- In₃Ti₅ [Cmmm, no. 65], Ga atom occupying an In lattice site (next to 4 In and 8 Ti), substituted fraction x = 1/12: DFT (r2SCAN) substitution energy -0.3 eV
- Ni2CuAl5 [R3m], neutral Ni vacancy (12-fold site), 32-atom cell, from the pure elements: BEEF-vdW (remark: doubtful: it includes the strain energy of another functional's geometry) formation energy 1.2 eV
- Ti [P6/mmm, no. 191], (10-11)-oriented surface, 15.9 Å thick layer: r2SCAN+rVV10 surface energy 2.4 J/m²; vs measured: Ti (phase not stated): mean surface energy 1.7 J/m² (high temperature, printed temperature unit doubtful)
- Mg2FeH6 [Fm-3m], neutral H vacancy, 36-atom cell, from the pure elements: MACE-MPA-0 (machine-learned potential) formation energy 1.0 eV
- K₈Li₃NaP₄ [Imm2, no. 44]: DFT-PBEsol density 1.802 g/cm³, mean distance to the nearest neighbour 3.034 Å, lattice constant a 4.914 Å, lattice constant b 21.22 Å, lattice constant c 8.493 Å, mean distance from Na to its 3 nearest neighbours 2.900 Å
- ilmenite-type GeO₃Zn, Pb atom occupying a Zn lattice site, substituted fraction x = 1/8: DFT (r2SCAN) calculated widest gap near the Fermi level 1.861 eV, calculated gap between filled and empty levels 1.861 eV
- Ge₄Mo₂Si₂W [Fmm2, no. 42], (010)-oriented surface, 12.1 Å thick layer: DFT (LDA) work function 4.7 eV
- B₂CLu [Pbam, no. 55], Ge atom occupying a C lattice site, substituted fraction x = 1/8: r2SCAN+SOC density of states within about 0.4 eV of the Fermi level 0.173 states/eV per atom
- Cl₄Cs₂O₂Os [I4/mmm, no. 139]: DFT-PBEsol (remark: without LO-TO splitting) highest zone-center phonon 930 cm⁻¹
- Br₆CsMn₂Rb [P-6m2, no. 187]: WC (remark: not the ground state) formation energy -1.5 eV per atom
- CuF₃Rb [P4/mbm, no. 127]: DFT (r2SCAN) lattice constant a 5.924 Å, lattice constant c 3.966 Å
- Ba₅Cd₄Pd₄Sr [C2/m, no. 12]: hybrid DFT (HSE06) calculated band gap 0.0 eV
- F₂Mn₂OSe₂Sr₂ [I4/mmm, no. 139], Bi atom occupying a Se lattice site, substituted fraction x = 1/8: DFT-PBEsol (remark: doubtful) net spin moment of the cell 0.000 μB, largest spin moment on one atom 3.713 μB
- CaMnIrGe2 [I-4m2], (100) surface, 4.0 Å film: DFT (r2SCAN) work function 3.6 eV
- PtIn5 [C2/m], Sn substituting for In (site 3 of 4), 1 in 20: vdW-DF-C09 density of states within about 0.4 eV of the Fermi level 0.285 states/eV per atom
- NaZr2VF11 [C2/m], Cl substituting for F (site 4 of 5), 1 in 22: rMS-RPBEl (remark: doubtful: it includes the strain energy of another functional's geometry) substitution energy 2.7 eV
- Al₃BN₂P₂ [P3m1, no. 156], neutral O interstitial defect, 32-atom cell, μi = μi(pure element): DFT (r2SCAN) formation energy -2.1 eV
- SnGe3C2 [P3m1], neutral Ge interstitial, 24-atom cell: r2SCAN+D3(BJ) density of states within about 0.4 eV of the Fermi level 0.136 states/eV per atom
- Cl₆Cs₂CuMn [I4/mmm, no. 139], (100)-oriented surface, 10.8 Å thick layer: hybrid DFT (HSE06) electron affinity 5.8 eV
- AlLa₅Ni₂ [Fmmm, no. 69], Cu atom occupying a Ni lattice site, substituted fraction x = 1/8: DFT-PBEsol substitution energy 0.4 eV
- Ag₅BiTe₆ [C2/m, no. 12], (010)-oriented surface, 12.4 Å thick layer: DFT (r2SCAN) surface energy 0.4 J/m²
- Hf3Ta2S3Se7 [P3m1], neutral Ta vacancy (site 2 of 2), 45-atom cell: r2SCAN+D3(BJ) density of states within about 0.4 eV of the Fermi level 0.229 states/eV per atom
- LaPRh [I4₁md, no. 109], C atom occupying a P lattice site, substituted fraction x = 1/10: r2SCAN+SOC (remark: doubtful: it includes the strain energy of another functional's geometry) substitution energy 3.4 eV
- A15 Nb₃Pt, Pd atom occupying a Nb lattice site, substituted fraction x = 1/24: HSE03 density of states within about 0.4 eV of the Fermi level 0.798 states/eV per atom
- BrI₃Ta [C2/m, no. 12]: r2SCAN+D3(BJ) formation energy -0.9 eV per atom
- Fe4Al3, (001) film, about 10 Å thick ({100} on the underlying cubic axes): PBEsol+SOC magnetic moment 1.1 μB per atom
- Ti2Si [I4/mcm], (100) surface, 15.2 Å film: hybrid DFT (HSE06) calculated band gap 0.0 eV
- LaAg9Zn3 [P-1]: BEEF-vdW density of states within about 0.4 eV of the Fermi level 0.411 states/eV per atom
- BiSc₅Te₄ [Immm, no. 71], (010)-oriented surface, 5.8 Å thick layer: DFT (r2SCAN) work function 3.6 eV
- GeS₂ [P4₂/nmc, no. 137], In atom occupying a Ge lattice site, substituted fraction x = 1/18: B3LYP (remark: doubtful) net spin moment of the cell 1 μB
- BaLa2Co [R-3m]: DFT (r2SCAN) density of states within about 0.2 eV of the Fermi level 0.874 states/eV per atom, mean Fermi velocity 3.284 10⁵ m/s
- MgS₅SeZn₅ [Cm, no. 8], neutral S self-interstitial, 36-atom cell, μi = μi(pure element): DFT (LDA) (remark: doubtful: it includes the strain energy of another functional's geometry) formation energy 1.1 eV